Simulation summary

solid Lu(C12H22NO2)3 (C12H22NO2 has SMILES CCC(C=C([O-])C(C)(C)C)=NCCOC), molecular crystal, space group P21/c, 4 formula units per primitive cell, hypothetical packing copied from the Er analogue; PBE0-D4//rev-vdW-DF2 (remark: the same calculation in rev-vdW-DF2 missed its lab check on differences between like compounds); sublimation energy at 0 K without ZPE: 152.4 kJ mol⁻¹; approximate solid-to-gas enthalpy change at 298 K (static energy change − 2RT): 147.5 kJ mol⁻¹; van der Waals (D4) contribution to the static-lattice sublimation energy: 190.6 kJ mol⁻¹
solid Hf(iPr-amd)2Cl2, molecular crystal, space group P21/c, Z = 8 in the primitive cell, hypothetical structure based on the Zr analogue; r²SCAN+rVV10//rev-vdW-DF2 (remark: the same calculation in rev-vdW-DF2 missed its lab check on differences between like compounds); sublimation energy at 0 K without ZPE: 144.0 kJ mol⁻¹; approximate solid-to-gas enthalpy change at 298 K (static energy change − 2RT): 139.0 kJ mol⁻¹
solid In(C13H25N2)(C4H9)2 (C13H25N2 has SMILES CC(=CC(C)=NC(C)(C)C)[N-]C(C)(C)C, C4H9 has SMILES [CH2-]C(C)C), molecular crystal, space group P21/c, Z = 4 in the primitive cell, hypothetical structure based on the Al analogue; r²SCAN-D4//rev-vdW-DF2 (remark: the same calculation in rev-vdW-DF2 missed its lab check on differences between like compounds); sublimation energy at 0 K without ZPE: 118.9 kJ mol⁻¹; approximate solid-to-gas enthalpy change at 298 K (static energy change − 2RT): 113.9 kJ mol⁻¹; van der Waals (D4) contribution to the static-lattice sublimation energy: 85.3 kJ mol⁻¹
sublimation Ga2(CH2SiMe3)4(OiPr)2(s) → Ga2(CH2SiMe3)4(OiPr)2(g) (CH2SiMe3 has SMILES C[Si](C)(C)[CH2-]), molecular crystal, space group P-1, Z = 2 in the primitive cell, hypothetical structure based on the In analogue; r²SCAN+rVV10//rev-vdW-DF2 (remark: the same calculation in rev-vdW-DF2 missed its lab check on differences between like compounds); sublimation energy at 0 K without ZPE: 159.2 kJ mol⁻¹; approximate solid-to-gas enthalpy change at 298 K (static energy change − 2RT): 154.2 kJ mol⁻¹
Y(C17H29)(C8H8)(s), molecular solid crystallizing in P21/c, primitive cell containing 4 formula units; rev-vdW-DF2 (remark: this method missed its lab check on differences between like compounds; this functional's sublimation energies depend on the pseudopotentials); sublimation energy at 0 K without ZPE: 137.6 kJ mol⁻¹; approximate solid-to-gas enthalpy change at 298 K (static energy change − 2RT): 132.6 kJ mol⁻¹; cohesive energy of the crystal relative to unrelaxed molecules: 141.4 kJ mol⁻¹; negative of the intramolecular strain energy in the crystal: -3.8 kJ mol⁻¹
solid Co(C6H12N3OS)3 (C6H12N3OS has SMILES CN(C)C(=O)N=C([S-])N(C)C), molecular solid crystallizing in P21/c, primitive cell containing 4 formula units; r²SCAN+rVV10//rev-vdW-DF2 (remark: the same calculation in rev-vdW-DF2 missed its lab check on differences between like compounds); sublimation energy at 0 K without ZPE: 220.0 kJ mol⁻¹; approximate solid-to-gas enthalpy change at 298 K (static energy change − 2RT): 215.0 kJ mol⁻¹
solid Ni(thd)2(tmeda), molecular solid crystallizing in P21/c, primitive cell containing 4 formula units; rev-vdW-DF2 (remark: this method missed its lab check on differences between like compounds; this functional's sublimation energies depend on the pseudopotentials); sublimation energy at 0 K without ZPE: 140.9 kJ mol⁻¹; approximate solid-to-gas enthalpy change at 298 K (static energy change − 2RT): 136.0 kJ mol⁻¹; cohesive energy of the crystal relative to unrelaxed molecules: 146.1 kJ mol⁻¹; negative of the intramolecular strain energy in the crystal: -5.2 kJ mol⁻¹
solid Mn(C13H9)(CO)3 (C13H9 has SMILES c1ccc2c(c1)cc1cccc[c-]12), molecular crystal, space group P212121, 8 formula units per primitive cell; PBE0-D4//rev-vdW-DF2 (remark: the same calculation in rev-vdW-DF2 missed its lab check on differences between like compounds); sublimation energy at 0 K without ZPE: 101.5 kJ mol⁻¹; approximate solid-to-gas enthalpy change at 298 K (static energy change − 2RT): 96.6 kJ mol⁻¹; van der Waals (D4) contribution to the static-lattice sublimation energy: 108.2 kJ mol⁻¹
solid Lu(C9H15O2)3(phen) (C9H15O2 has SMILES CC(C)C(=O)C=C([O-])C(C)C), molecular crystal, space group P21/c, Z = 4 in the primitive cell, hypothetical structure based on the Dy analogue; r²SCAN+rVV10//rev-vdW-DF2 (remark: the same calculation in rev-vdW-DF2 missed its lab check on differences between like compounds); sublimation energy at 0 K without ZPE: 206.3 kJ mol⁻¹; approximate solid-to-gas enthalpy change at 298 K (static energy change − 2RT): 201.4 kJ mol⁻¹
the sublimation Ga2(C5H9O2)2(C4H9)4(s) → Ga2(C5H9O2)2(C4H9)4(g) (C5H9O2 has SMILES [O-]CC1CCCO1, C4H9 has SMILES [CH2-]C(C)C), molecular crystal, space group P-1, 1 formula unit per primitive cell, hypothetical packing copied from the Al analogue; rev-vdW-DF2 (remark: this method missed its lab check on differences between like compounds; this functional's sublimation energies depend on the pseudopotentials); sublimation energy at 0 K without ZPE: 169.8 kJ mol⁻¹; subl. enthalpy (298 K): 167.2 kJ mol⁻¹; cohesive energy of the crystal relative to unrelaxed molecules: 175.4 kJ mol⁻¹; negative of the intramolecular strain energy in the crystal: -5.5 kJ mol⁻¹
solid Lu(C5Me5)2(allyl), molecular crystal, space group I-4, 4 formula units per primitive cell; r²SCAN+rVV10//rev-vdW-DF2 (remark: the same calculation in rev-vdW-DF2 missed its lab check on differences between like compounds); sublimation energy at 0 K without ZPE: 134.9 kJ mol⁻¹; approximate solid-to-gas enthalpy change at 298 K (static energy change − 2RT): 129.9 kJ mol⁻¹
sublimation 1/3 Zn3(C5H12N3)3(Et)3(s) → ZnC7H17N3(g) (C5H12N3 has SMILES CN(C)C(=[N-])N(C)C), molecular solid crystallizing in P-1, primitive cell containing 2 formula units; PBE0-D4//rev-vdW-DF2 (remark: the same calculation in rev-vdW-DF2 missed its lab check on differences between like compounds); sublimation energy at 0 K without ZPE: 147.8 kJ mol⁻¹; approximate solid-to-gas enthalpy change at 298 K (static energy change − 2RT): 142.8 kJ mol⁻¹
solid Mn(C13H23)2 (C13H23 has SMILES C=C(C=C([CH2-])C(C)(C)C)C(C)(C)C), molecular solid crystallizing in C2/c, primitive cell containing 4 formula units; rev-vdW-DF2 (remark: this method missed its lab check on differences between like compounds; this functional's sublimation energies depend on the pseudopotentials); sublimation energy at 0 K without ZPE: 141.8 kJ mol⁻¹; approximate solid-to-gas enthalpy change at 298 K (static energy change − 2RT): 136.9 kJ mol⁻¹; cohesive energy of the crystal relative to unrelaxed molecules: 150.3 kJ mol⁻¹; negative of the intramolecular strain energy in the crystal: -8.4 kJ mol⁻¹
the sublimation 1/2 Ga2(C5H10N)2(Me)4(s) → GaC7H16N(g) (C5H10N has SMILES [NH-]C1CCCC1), molecular crystal, space group P21, hypothetical packing copied from the Al analogue; rev-vdW-DF2 (remark: this method missed its lab check on differences between like compounds; this functional's sublimation energies depend on the pseudopotentials); sublimation energy at 0 K without ZPE: 152.8 kJ mol⁻¹; subl. enthalpy (298 K): 146.5 kJ mol⁻¹
solid Bi(C5H9O)3 (C5H9O has SMILES CC(C)=CC[O-]), molecules joined by long bonds, space group P21/c, 4 formula units per primitive cell; rev-vdW-DF2 (remark: this method missed its lab check on differences between like compounds; the crystal's bond lengths may be wrong, to judge by measurements; this functional's sublimation energies depend on the pseudopotentials); sublimation energy at 0 K without ZPE: 186.4 kJ mol⁻¹; approximate solid-to-gas enthalpy change at 298 K (static energy change − 2RT): 181.4 kJ mol⁻¹; cohesive energy of the crystal relative to unrelaxed molecules: 308.2 kJ mol⁻¹; negative of the intramolecular strain energy in the crystal: -121.8 kJ mol⁻¹
solid Ir(thd)3, molecular crystal, C2/c, Z = 4 per primitive cell, hypothetical packing taken from the Sc analogue, ordered model of a disordered structure; r²SCAN-D4//rev-vdW-DF2 (remark: the same calculation in rev-vdW-DF2 missed its lab check on differences between like compounds); sublimation energy at 0 K without ZPE: 122.7 kJ mol⁻¹; approximate solid-to-gas enthalpy change at 298 K (static energy change − 2RT): 117.8 kJ mol⁻¹; van der Waals (D4) contribution to the static-lattice sublimation energy: 107.0 kJ mol⁻¹